Calculated properties

Task: estimate the r2SCAN+rVV10 with HSE06 band edges result for the cubic Na2S(110)/tetragonal SrAu2O4(112) interface.
Answer: ΔEv (film relative to the substrate) 0.631 eV and ΔEc (film relative to the substrate) 1.09 eV

Q: What does r2SCAN+rVV10 with HSE06 band edges give for the cubic NaCl(100)/rhombohedral KDyS2(10-14) interface (remark: 4f levels left out)?
A: The ΔEv (film relative to the substrate) is -2.61 eV and the ΔEc (film relative to the substrate) is 0.915 eV.

Task: estimate the r2SCAN+rVV10 with HSE06 band edges result for the orthorhombic Sr3Sn2O7(100)/tetragonal K2MgH4(001) interface.
Answer: ΔEv (film relative to the substrate) -0.918 eV and ΔEc (film relative to the substrate) -1.39 eV

Q: What does r2SCAN+rVV10 with HSE06 band edges give for Fm-3m LiF(100) on R-3m Al4C3(0001)?
A: The ΔEv (film relative to the substrate) is -5.86 eV and the ΔEc (film relative to the substrate) is 3.85 eV.

Q: What does r2SCAN+rVV10 with HSE06 band edges give for Fm-3m NaBr(100) on P-3m1 BaMg2Sb2(0001)?
A: The ΔEv (film relative to the substrate) is -3.61 eV and the ΔEc (film relative to the substrate) is 0.565 eV.

Task: estimate the r2SCAN+rVV10 with HSE06 band edges result for P63mc PbI2(0001) [4H polytype] on P42/mnm TiO2(101).
Answer: ΔEv (film relative to the substrate) 0.919 eV and ΔEc (film relative to the substrate) -0.257 eV

Task: estimate the r2SCAN+rVV10 with HSE06 band edges result for the enargite-type Cu3PSe4(010)/tetragonal Rb2HgO2(101) interface.
Answer: ΔEv (film relative to the substrate) -0.200 eV and ΔEc (film relative to the substrate) -2.52 eV

Task: estimate the r2SCAN+rVV10 with HSE06 band edges result for the cubic LaAlO3(100)/tetragonal BaO2(001) interface.
Answer: ΔEv (film relative to the substrate) -0.417 eV and ΔEc (film relative to the substrate) 0.595 eV

Q: What does r2SCAN+rVV10 with HSE06 band edges give for the tetragonal LaOF(101)/trigonal Nd2O2Se(0001) interface (remark: 4f levels left out)?
A: The ΔEv (film relative to the substrate) is -1.83 eV and the ΔEc (film relative to the substrate) is 1.58 eV.

Task: estimate the r2SCAN+rVV10 with HSE06 band edges result for the trigonal MgCl2(0001)/tetragonal PtS(100) interface.
Answer: ΔEv (film relative to the substrate) -4.87 eV and ΔEc (film relative to the substrate) 0.562 eV

Task: estimate the r2SCAN+rVV10 with HSE06 band edges result for the cubic NaF(100)/cubic PtP2(110) interface.
Answer: ΔEv (film relative to the substrate) -3.87 eV and ΔEc (film relative to the substrate) 3.21 eV

Q: What does r2SCAN+rVV10 with HSE06 band edges give for the cubic RbF(100)/tetragonal CuInSe2(110) interface?
A: The ΔEv (film relative to the substrate) is -3.41 eV and the ΔEc (film relative to the substrate) is 3.59 eV.

Task: estimate the r2SCAN+rVV10 with HSE06 band edges result for P63mc BeO(10-10) on I4/mmm Sr4As2O(110).
Answer: ΔEv (film relative to the substrate) -4.59 eV and ΔEc (film relative to the substrate) 3.26 eV

Q: What does r2SCAN+rVV10 with HSE06 band edges give for the tetragonal LaOCl(001)/hexagonal CdS(10-10) interface?
A: The ΔEv (film relative to the substrate) is -1.30 eV and the ΔEc (film relative to the substrate) is 2.11 eV.

Task: estimate the r2SCAN+rVV10 with HSE06 band edges result for the orthorhombic CaB2O4(001)/orthorhombic CsS(101) interface.
Answer: ΔEv (film relative to the substrate) -3.47 eV and ΔEc (film relative to the substrate) 1.05 eV

Q: What does r2SCAN+rVV10 with HSE06 band edges give for the orthorhombic La2TiO5(001)/tetragonal CuGaSe2(110) interface?
A: The ΔEv (film relative to the substrate) is -2.54 eV and the ΔEc (film relative to the substrate) is 1.19 eV.